Computed values

Task: estimate the DFT (r2SCAN) result for the intrinsic-type stacking fault on the (111) plane of InAs (F-43m) (p = 10×10²⁰ cm⁻³) (remark: not checked against measurements).
Answer: fault energy per unit area 28.8 mJ/m²

Q: What does DFT (r2SCAN) give for the Cl_Ti substitutional defect at the coherent heterointerface of C54 TiSi2(001) and α-quartz SiO2(0001) (O-terminated) (substituting on the most compressed Ti site, one solute atom per 0.59 nm², matched at 1:1 surface cells, rotated by 0.1°, SiO2 strained by -2.9% and -3.4%, with a the shortest axis and c the longest) (remark: not checked against measurements; an idealized interface, with no sites tried inside the SiO2; may not be fully relaxed; the solute relaxes over 1 Å off that site)?
A: The solute segregation energy, referenced to a substitutional site in bulk TiSi2 (negative values favour segregation) is -2.33 eV.

Q: What does r2SCAN+rVV10 give for the ligand transfer F* + HCOOH → HCOO* + HF, which hands HCOO to a top Hf atom (originally bonded to 5 F and 3 O) on F-covered monoclinic HfO2(-111), 18.3 F atoms/nm² (surface unit cell of 1.31 nm²) (remark: this method missed its lab check on barriers; the product has a lower form; the saddle may be that of another motion; the starting site has a lower form; the surface is metastable, as it has a lower form)?
A: The overall energy barrier, desorption included (largest energy rise from any state to any later state) is 1.81 eV.

Q: What does rev-vdW-DF2//r2SCAN+rVV10 give for the reaction O-H* + BuCHCH2 → O-(BuCHCH2·H)* (BuCHCH2 = 1-hexene) on a-Al2O3 with a surface OH coverage of 7.2 per nm² (1.11 nm² surface unit cell) (remark: r2SCAN+rVV10 missed its lab check on barriers; one patch of a glass that a learned potential made; the slab has a lower form)?
A: The E_TS − E_IS, with the adsorbed state as initial state (IS) is 1.45 eV and the transition-state energy referenced to the reactants at infinite separation is 0.76 eV.

Task: estimate the optB88-vdW//rev-vdW-DF2 result for Ni(iPr-dad) adsorbed on Al/Ni-terminated NiAl(110) (iPr-dad: 1,4-diisopropyl-1,4-diazabutadiene) (remark: the same calculation in rev-vdW-DF2 missed its lab check).
Answer: E_f (vs. Ni(s), CH4(g), NH3(g), H2(g)) 6.59 eV

Task: estimate the harmonic transition-state theory on rev-vdW-DF2 result for the reaction SiI* + H* → HI* + Si* on Si-terminated hexagonal MoSi2(10-11) (remark: this method missed its lab check on barriers; no saddle was found on the path).
Answer: log10 of the forward rate coefficient in s⁻¹ per surface site at 200 °C, for unit coverages of the reactants -3.0, log10 of the forward rate coefficient in s⁻¹ per surface site at 300 °C, for unit coverages of the reactants 0.1, log10 of the forward rate coefficient in s⁻¹ per surface site at 400 °C, for unit coverages of the reactants 2.3 and log10 k_b (s⁻¹ per site, unit coverages) at 300 °C 10.8

Q: What does r2SCAN+rVV10//rev-vdW-DF2 give for the reaction CH3CHC* → CH2CHC* + H* on Si-terminated C49-TiSi2(021) (axes a < c < b) (remark: the same calculation in rev-vdW-DF2 missed its lab check)?
A: The activation energy from the adsorbed reactant is 0.93 eV.

Q: What does r2SCAN on r2SCAN+rVV10 geometries give for a surface Ge atom (bonded to Cl, 2 Si and Ge; 2.1 Å below the surface's top heavy atom; one of 2 alike) of Si0.5Ge0.5(100)-2×1 with 1 ML of Cl (one on every dimer atom) (remark: one random arrangement of the alloy)?
A: The ground-state partial charge on Ge from Bader analysis is 0.32 e and the Bader charge on Ge in the core-hole state, including the charge of the hole is -0.12 e.

Q: What does r2SCAN+rVV10 give for Mo(C6H6)2 adsorbed on Si(100)-(2×1) with one OH and one H per dimer, all OH on the same side of the row (0.85 intact molecules per nm²) (remark: not checked against measurements; the gap nearly closes, so it's sensitive to the cell and method)?
A: The E_slab+ads − E_slab − E_ads,free is -0.73 eV.

Q: What does r2SCAN+rVV10 give for one H2 molecule in porous organosilicate glass (SiCOH) with two methyl groups to three Si (modelled as Si27C18O45H54) (at one cell's bottleneck, centred 1.94 Å from the nearest atom of the undisturbed glass, closest contact H to H 2.32 Å) (remark: the glass is a bond-switching model; one of the path's saddles is unconfirmed, so the barrier may be too low)?
A: The jump distance is 1.0 angstrom, the greatest start-to-end displacement of an atom of the glass matrix in the activated hop is 0.1 angstrom, the single-hop migration barrier from the shallower site (coarser settings) is 0.08 eV and the single-hop migration barrier from the deeper site (coarser settings) is 0.08 eV.

Task: estimate the transition-state theory on r2SCAN+rVV10 result for the reaction Mo(NMe2)4 → Mo(NMe2)3* + NMe2* (Mo(NMe2)4 = tetrakis(dimethylamido)molybdenum) on W (110), bare (lateral cell area 1.13 nm², under 10 Pa of gas) (remark: this method missed its lab check on sticking probabilities; a higher saddle may lie on the way; a lower, reacted state exists; other bonds change too; the adsorbed molecule has a nearly broken bond).
Answer: log10 of net reaction events per site per second at 150 °C, disregarding competing reactions 4.2, log10 of net reaction events per site per second at 250 °C, disregarding competing reactions 4.1, log10 of net reaction events per site per second at 350 °C, disregarding competing reactions 4.1 and log10 of net reaction events per site per second at 450 °C, disregarding competing reactions 4.1

Q: What does DFT (r2SCAN) give for O-site N paired with the O vacancy (NO–VO) in cubic Y2O3 (charge +1, atom: Y with 1 N at 2.17 Å and 4 O at 2.18 to 2.31 Å, 2.2 Å from the defect)?
A: The ground-state q_Bader(Y) is 2.05 e and the Y Bader charge variation ΔQ with respect to the perfect lattice is -0.15 e.

Task: estimate the hybrid DFT (HSE06) result for interstitial H near the interfaces of the HfO2/SiO2/Si(001) structure (0.2 Å into Si from interface 1, upper Si(001)/SiO2 interface, 2 Si bonds at q = +1, 1 Si bonds at q = -1) (remark: one site in one model; this method missed its lab check; includes rebonding).
Answer: offset ΔQ of the potential energy minima in the configuration coordinate diagram, 0/-1 6.0 amu^½ Å

Q: What does transition-state theory on r2SCAN+rVV10 give for MoCl5 adsorbed on a full inhibitor layer of trichloro(propyl)silane (bound by Si(nPr)Cl3 + H* → SiC3H7Cl2* + HCl; 2.6 per nm²), less one molecule per cell, on a-Si3N4 with 4.3 NH2/nm² and 4.3 NH/nm² (1.16 nm² surface unit cell) (remark: not checked against measurements; one patch of a glass that a learned potential made; the slab has a lower form; with estimated vibrations)?
A: The 250 °C rate constant for desorption as the intact molecule, as log10(k/s⁻¹) is 12.2.

Q: What does r2SCAN ΔSCF on r2SCAN+rVV10 geometries give for a C atom (in C13H17HfO4; bonded to H, 2 C and Hf; C-C 1.41 to 1.42 Å, C-Hf 2.53 Å; one of 4 alike) of the adsorbed product of the step O-Hf(MeCp)2(OMe)* + O3 → O-Hf(MeCp)(OMe)(MeCpO3)* (earlier: Hf(MeCp)2Me(OMe) binds at O-H and loses Me as CH4) on silanol-terminated SiO2 (α-cristobalite, (101) face) with 4.9 single ≡Si–OH sites per nm² (adsorption density 0.61 nm⁻²) (remark: not checked against measurements; the product may have lower forms)?
A: The core-level C 1s binding-energy shift (relative to C bonded to H, 2 C and Hf in gaseous Hf(MeCp)2Me(OMe), 1.42, 1.42 and 2.50 Å from its heavy neighbours) is 0.54 eV, the initial-state part of the C 1s shift (relative to C bonded to H, 2 C and Hf in gaseous Hf(MeCp)2Me(OMe), 1.42, 1.42 and 2.50 Å from its heavy neighbours) is 1.04 eV and the final-state (screening) part of the C 1s shift (relative to C bonded to H, 2 C and Hf in gaseous Hf(MeCp)2Me(OMe), 1.42, 1.42 and 2.50 Å from its heavy neighbours) is -0.50 eV.

Task: estimate the binary-encounter-Bethe (BEB) theory on Hartree-Fock orbitals with an ωB97M-V threshold result for gaseous SnH2(NMe2) (name: (dimethylamido)dihydridotin) (remark: not checked against measurements; its ionization threshold is unsure).
Answer: electron-impact TICS at 8 eV 0.111 Å², electron-impact TICS at 10 eV 0.558 Å², electron-impact TICS at 12 eV 1.15 Å², electron-impact TICS at 15 eV 2.57 Å², electron-impact TICS at 20 eV 5.39 Å² and electron-impact TICS at 30 eV 9.35 Å²